{"formula": "SiO2 on Si(110) (model 2)", "case": "O atom (bonded to 2 Si at 1.63 Å with an angle of 135°; 4.3 Å into the amorphous SiO2 from the interface) in a stack", "xc": "HSE06", "remark": "one small model of the interface", "intrinsic-atomic-orbital (IAO) charge of O (ground state) [e]": -0.91}
{"formula": "the Σ37 (610)[001] symmetric tilt grain boundary in diamond-cubic Si", "xc": "r2SCAN", "radius of the largest interstitial hole, to the nearest nucleus [Å]": 2.78}
{"formula": "InGaZnO₄ (amorphous)", "case": "O atom (bonded to 1 In and 2 Ga; 2.78 Å from the defect) at an O vacancy holding one H (charge -1; as H on metal; the missing O was bonded to 3 In and 1 Zn; nearest metals Zn at 1.7 Å, In at 2.0 Å, In at 2.3 Å, In at 2.3 Å and Zn at 3.0 Å)", "xc": "r2SCAN", "remark": "not checked against measurements; a learned potential made the glass; it may ionize in a larger cell; metals trap two of the electrons, and in HSE06 such forms are almost never as stable as charge +1; without the cell's charged background, about 0.2 eV higher per unit of positive charge; with the core hole its sign may differ", "initial-state O 1s binding-energy shift (relative to its element's mean in the defect-free film) [eV]": -0.23, "initial-state O 1s binding-energy shift (relative to the same atom without the defect) [eV]": 0.05}
{"formula": "gas-phase dissociative ionization e⁻ + InMe(NEt2) → InMe⁺ + NEt2 + 2 e⁻", "xc": "r2SCAN-D4//ωB97X-D3(BJ)", "remark": "not checked against measurements", "thermochemical threshold energy at 0 K [eV]": 8.30}
{"formula": "aminated monoclinic-phase HfO₂(001) whose surface holds 3.8 bridging NH₂ and 3.8 bridging OH per nm²", "case": "etch step *Hf + *NH2 + HCl(g) + H2O(g) → *Hf-Cl + H2O(g) + NH3(g) (HCl turning NH2 into NH3, with H2O as the proton's relay), periodic surface cell, 1.06 nm² in area", "xc": "ωB97M-V//r2SCAN+rVV10", "remark": "not checked against measurements; a better way to the gas may need less; the surface is metastable, as it has a lower form", "desorption energy of both gaseous products [eV]": 1.64}
{"formula": "amorphous Ga-Zn oxide (Ga:Zn = 1:2)", "case": "O atom (bonded to 1 Ga and 3 Zn; 3.19 Å from the defect) at interstitial H (charge +1; as a hydroxyl; nearest metals Zn at 2.5 Å, Zn at 2.7 Å, Zn at 2.8 Å, Ga at 2.8 Å and Ga at 3.1 Å)", "xc": "r2SCAN", "remark": "not checked against measurements; a learned potential made the glass; includes a lasting rearrangement of the glass; without the cell's charged background, about 0.2 eV higher per unit of positive charge; with the core hole its sign may differ", "initial-state O 1s binding-energy shift (relative to its element's mean in the defect-free film) [eV]": -0.11, "initial-state O 1s binding-energy shift (relative to the same atom without the defect) [eV]": -0.01}
{"formula": "a Si dangling bond (backed by three N) near the interface of Si3N4 on the polar faces of GaN", "case": "5.1 Å into the amorphous Si3N4 from interface 2, the N face, (000-1), of GaN against Si3N4, total charge 0, reaction: Si• + H2 → Si-H + H", "xc": "r2SCAN", "remark": "one path at one site in one model; only H's modes are counted; not checked against measurements", "zero-point correction to the forward barrier (with hydrogen) [eV]": -0.135, "zero-point correction to the forward barrier (with deuterium) [eV]": -0.096, "zero-point correction to the reverse barrier (with hydrogen) [eV]": -0.051, "zero-point correction to the reverse barrier (with deuterium) [eV]": -0.036, "zero-point correction to the reaction energy (with hydrogen) [eV]": -0.084, "zero-point correction to the reaction energy (with deuterium) [eV]": -0.059}
{"formula": "COOH* → CO₂* + H* on the Si-terminated TaSi₂(10-12) surface", "xc": "harmonic transition-state theory on RPBE//rev-vdW-DF2", "remark": "the surface itself rearranges", "log10 of the backward rate constant in s⁻¹ (300 °C, per site at unit coverages)": 7.7}
{"formula": "bulk GaAs (F-43m) in which 1.56% of the arsenic sites are occupied by carbon (impurity density 3.4×10²⁰ cm⁻³)", "case": "neutral dopants arranged periodically, fixed undoped r2SCAN cell, without spin-orbit interaction", "xc": "r2SCAN", "remark": "not checked against measurements", "shift of the valence band edge on doping (aligned at the host's cores) [eV]": 0.014, "spectral weight kept by the valence band edge [%]": 99, "share of the valence band edge on C [%]": 0.9, "shift of the conduction band edge on doping (aligned at the host's cores) [eV]": -0.067, "spectral weight kept by the conduction band edge [%]": 92, "share of the conduction band edge on C [%]": 1.9}
{"formula": "a-InGaZnO (In:Ga:Zn = 1:3:2)", "case": "O atom (bonded to 2 In and 1 Ga; to 3 In and 1 Ga without the defect; 2.39 Å from the defect) at an O vacancy (charge +2; the missing O was bonded to 2 In and 1 Zn; nearest metals In at 2.2 Å, In at 2.5 Å, Zn at 2.7 Å, Ga at 3.4 Å and Ga at 3.5 Å)", "xc": "LAK on r2SCAN geometries", "remark": "such values missed their lab check; a learned potential made the glass; includes a lasting rearrangement of the glass; the sign means little, as η is near 1", "quadrupole coupling C_Q of ¹⁷O [MHz]": 3.82}
{"formula": "amorphous In-Ga mixed oxide with a molar In-to-Ga ratio of 2:1", "case": "In atom (bonded to 7 O at 2.12 to 2.45 Å), quenched structure 1, no defects", "xc": "r2SCAN with semicore states", "remark": "such values missed their lab check, which had only other elements; a learned potential made the glass", "quadrupole coupling C_Q of ¹¹⁵In [MHz]": 129}
{"formula": "alpha-Al₂O₃", "case": "Hf_Al, charge 0, spin 1/2, about C3 symmetry, nucleus: Al with 6 O at 1.86 to 2.00 Å, 2.78 Å from the atom with the most spin", "xc": "HSE06", "remark": "the isotropic part lacks core polarization", "principal ²⁷Al hyperfine value (smallest in size) [MHz]": -3.34, "principal ²⁷Al hyperfine value (middle in size) [MHz]": -6.76, "principal ²⁷Al hyperfine value (largest in size) [MHz]": -6.76}
{"formula": "bare W(110) surface", "case": "reaction Hf(NMe2)4 → Hf(NMe2)3* + NMe2* (Hf(NMe2)4 = tetrakis(dimethylamido)hafnium) at a full inhibitor layer of butyl(dimethylamino)dimethylsilane (bound by SiMe2(nBu)(NMe2) → SiC8H20N* + ½ H2; 2.0 per nm²), 1.48 nm² supercell, gas pressure 10 Pa", "xc": "transition-state theory on rev-vdW-DF2//r2SCAN+rVV10", "remark": "not checked against measurements; a product has no bond to the surface, and might desorb; the product can fall back, so it assumes a further step that takes 1 s; with estimated vibrations", "log10 of the net rate per site in s⁻¹, ignoring competing reactions (150 °C)": -30.9, "log10 of the net rate per site in s⁻¹, ignoring competing reactions (250 °C)": -28.2, "log10 of the net rate per site in s⁻¹, ignoring competing reactions (350 °C)": -26.8}
{"formula": "the reactant complex of the gas-phase ligand exchange Ir(acac)(CO)2 + BH3 → IrH(CO)2 + BH2OC(CH3)(CHC(CH3)(O))", "case": "singlet; acac: acetylacetonate", "xc": "ωB97M-V//ωB97X-D3(BJ)", "remark": "not checked against measurements", "enthalpy at 298 K relative to the separated reactants [kJ/mol]": -54.3}
{"formula": "gaseous TaCl5(OH2)", "case": "name: aquapentachlorotantalum", "xc": "binary-encounter-Bethe (BEB) theory on Hartree-Fock orbitals with an ωB97M-V threshold", "remark": "not checked against measurements; Hartree-Fock's electronic state may differ from DFT's", "peak total electron-impact ionization cross section [Å²]": 20.6, "electron energy at the peak of the ionization cross section [eV]": 74}
{"formula": "MeOH adsorbed on bare Ge(100), with buckled dimers (p(2×2))", "case": "associative (non-dissociative) adsorption at 0.78 nm⁻²", "xc": "HSE06-D3//r2SCAN+rVV10", "remark": "the same calculation in r2SCAN+rVV10 missed its lab check", "adsorption energy (negative if bound) [eV]": -0.82}
{"formula": "NiRhP", "sg": "P4/nmm", "case": "after r2SCAN structural relaxation", "xc": "PBEsol + Boltzmann transport with a constant mean free path", "remark": "the same calculation in r2SCAN missed its lab check; a component's sign depends on the scattering that is assumed", "ordinary weak-field Hall coefficient at 295 K (negative if electron-like) (field along a) [×10⁻¹⁰ m³/C]": -2.25, "ordinary weak-field Hall coefficient at 295 K (negative if electron-like) (field along c) [×10⁻¹⁰ m³/C]": 1.32, "ordinary weak-field Hall coefficient at 295 K (negative if electron-like) (averaged over directions) [×10⁻¹⁰ m³/C]": -1.06}
{"formula": "polar orthorhombic (Pca21) HfO2 with C on 3.12% of the cation sites", "case": "stress-free, one quasi-random Hf31CO64 cell, uniform polarization reversal with oxygen crossing the cation planes, through Pbcm", "xc": "r2SCAN+rVV10", "remark": "this method missed its lab check; real films switch at far lower fields", "intrinsic coercive field from the path's steepest slope (forward) [MV/cm]": 22.5, "intrinsic coercive field from the path's steepest slope (backward) [MV/cm]": 31.2}
{"formula": "isolated system of one neutral tellurium atom and one neutral bismuth atom", "case": "energies in the center-of-mass system, collision at zero impact parameter, lowest state found", "xc": "scalar-relativistic r2SCAN", "remark": "not checked against measurements; lacks spin-orbit coupling, which matters here", "distance of closest approach (at 1 eV) [Å]": 2.122, "distance of closest approach (at 3 eV) [Å]": 2.037, "distance of closest approach (at 10 eV) [Å]": 1.856, "distance of closest approach (at 30 eV) [Å]": 1.617, "distance of closest approach (at 100 eV) [Å]": 1.317}
{"formula": "gaseous SiH(SiH3)2⁺", "case": "singlet, cation of: hydridobis(silyl)silicon", "xc": "ωB97X-D3(BJ)", "Si-H distance (center to ligand) [Å]": 1.481, "Si-Si distance (center to ligand) [Å]": 2.350, "H-Si-Si angle (at the central atom) [degrees]": 114, "Si-Si-Si angle (at the central atom) [degrees]": 131}
{"formula": "B-doped Si₃Ge (P-4m2, 6.25% of Ge sites substituted, 7.5×10²⁰ cm⁻³)", "case": "chemically ordered alloy, periodic neutral impurities, r2SCAN lattice of the undoped host, spin-orbit coupling neglected", "xc": "TASK on r2SCAN geometries", "remark": "not checked against measurements", "Fermi level below the valence band edge (undoped host with as many holes in jellium) [eV]": 0.317}
{"formula": "the reaction Ru(cyclo[C(CHCH3)CHCHCHCH])(EtCp)* → Ru(EtCp)* + cyclo[C(CHCH3)CHCHCHCH]* on Ru/Si-terminated CsCl-type RuSi(110)", "xc": "rev-vdW-DF2", "remark": "this method puts whole depositions too far uphill", "reaction energy (each species adsorbed separately) [eV]": -0.86}
{"formula": "water attack facilitated by HF(aq) on the SiN_x model cluster Si(NH₂)₃-N(SiH₃)₂ with rupture of the Si–N bond", "case": "extra explicit waters: 3, etchant: 1 M, mechanism: associative", "xc": "r2SCAN-D4/SMD//B3LYP-D4", "remark": "this method missed its lab check", "Gibbs energy of the third intermediate relative to the separated reactants (adduct, 25 °C) [kJ/mol]": -69.8, "Gibbs energy of the fourth transition state relative to the separated reactants (Si-O forms, 25 °C) [kJ/mol]": 5.2, "Gibbs energy of the fourth intermediate relative to the separated reactants (adduct, 25 °C) [kJ/mol]": -17.6, "Gibbs energy of the fifth transition state relative to the separated reactants (2 H transfers, 25 °C) [kJ/mol]": -18.4, "Gibbs energy of the fifth intermediate relative to the separated reactants (adduct, 25 °C) [kJ/mol]": -82.0, "Gibbs energy of the sixth transition state relative to the separated reactants (2 H transfers, 25 °C) [kJ/mol]": -0.4}
{"formula": "HBr adsorbed on bare Cu(111)", "case": "coverage 1.14 per nm², reacted: split into Br (on Cu) and H (on Cu), 1 Br-H bond opened", "xc": "r2SCAN+rVV10", "remark": "this method missed its lab check; other products may be lower", "reactive adsorption energy from the gas (negative if exothermic) [eV]": -1.99}